## H-covered Si0.5Ge0.5(100)-(2×1) in which both atoms of every dimer carry one H each, reaction Si3H8 → SiH(SiH3)2* + H* (opening one of the surface's Si-Ge bonds), surface cell area 1.22 nm², p = 10 Pa
transition-state theory on ωB97M-V//r2SCAN+rVV10 results
remark: r2SCAN+rVV10 missed its lab check on sticking probabilities; one random arrangement of the alloy; with estimated vibrations
log10(k/s⁻¹) from the adsorbed state at 250 °C: -8.1

## a-HfO2 with a surface OH coverage of 6.7 per nm², reaction O-H* + Y(MeCp)3 → O-Y(MeCp)2* + MeCpH (Y(MeCp)3 = tris(methylcyclopentadienyl)yttrium) at a full inhibitor layer of butanethiol (bound by BuSH + OH* → C4H9S* + H2O; 3.3 per nm²), surface cell area 1.19 nm², p = 10 Pa
transition-state theory on ωB97M-V//r2SCAN+rVV10 results
remark: not checked against measurements; a spectator ligand has slipped on or left its metal; a surface atom is drawn up, over an unknown barrier; an unconfirmed saddle; crowded by its periodic images; one patch of a glass that a learned potential made; with estimated vibrations
log10(k/s⁻¹) from the adsorbed state at 250 °C: -11.7

## bare Ru(0001) slab, reaction Ru(EtCp)2 → C14H17Ru* + H* (by C-H scission; Ru(EtCp)2 = bis(ethylcyclopentadienyl)ruthenium) at a full inhibitor layer of hexanethiol (bound by HexSH → C6H13S* + ½ H2; 5.7 per nm²), less one molecule per cell,, surface cell area 1.57 nm², p = 10 Pa
transition-state theory on rev-vdW-DF2//r2SCAN+rVV10 results
remark: not checked against measurements; with estimated vibrations
log10(k/s⁻¹) from the adsorbed state at 250 °C: -2.6

## bare W(110) slab, reaction [C6H6N]* + HfCp2Me2 → Me* + [C6H6N]Hf(C5H5)2Me* (HfCp2Me2 = bis(cyclopentadienyl)dimethylhafnium) at a full inhibitor layer of aniline (bound by aniline → C6H6N* + ½ H2; 2.7 per nm²), surface cell area 1.48 nm², p = 10 Pa
transition-state theory on rev-vdW-DF2//r2SCAN+rVV10 results
remark: not checked against measurements; from a constrained structure, not a true saddle; its electronic state is in doubt; with estimated vibrations
log10(k/s⁻¹) from the adsorbed state at 250 °C: 10.6
log10 of the forward rate per site in s⁻¹ at 250 °C, ignoring the reverse reaction: 2.8

## O-MoO2Br*-bearing hydroxylated monoclinic ZrO2(-111) (4.5 bridging OH per nm²), from O-H* + MoO2Br2 → O-MoO2Br* + HBr, reaction MoO2Br* + H2 → MoHOBr(OH)*, surface cell area 1.33 nm², p = 10 Pa
transition-state theory on rev-vdW-DF2//r2SCAN+rVV10 results
remark: not checked against measurements; with estimated vibrations
log10(k/s⁻¹) from the adsorbed state at 250 °C: -4.8

## alpha-cristobalite SiO2(101) with 4.9 surface Si-H sites/nm², reaction Si-H* + Hf(MeCp)2Me(OMe) → Si-Hf(MeCp)2(OMe)* + CH4 (Hf(MeCp)2Me(OMe) = methoxo(methyl)bis(methylcyclopentadienyl)hafnium), surface cell area 1.63 nm², p = 10 Pa
transition-state theory on rev-vdW-DF2//r2SCAN+rVV10 results
remark: this method missed its lab check on sticking probabilities; with estimated vibrations
log10(k/s⁻¹) from the adsorbed state at 250 °C: -6.3

## (0001) surface of wurtzite CoO bearing 5.7 bridging OH groups per square nanometre, representing cobalt native oxide, reaction O-H* + Mo(C6H6)2 → O-Mo(C6H6)(C6H6·H)*, surface cell area 1.40 nm², p = 10 Pa
transition-state theory on optB88-vdW//r2SCAN+rVV10 results
remark: r2SCAN+rVV10 missed its lab check on sticking probabilities; a lower path may exist; this method nearly closes the oxide's gap; with estimated vibrations
log10(k/s⁻¹) from the adsorbed state at 250 °C: -1.3

## β-Si3N4(0001) (surface coverage per nm²: 6.0 Cl, 6.0 NH), reaction N-H* + HfCl4 → N-HfCl3* + HCl, surface cell area 1.50 nm², p = 10 Pa
transition-state theory on rev-vdW-DF2//r2SCAN+rVV10 results
remark: this method missed its lab check on sticking probabilities; a lower path may exist; with estimated vibrations
log10(k/s⁻¹) from the adsorbed state at 250 °C: -22.2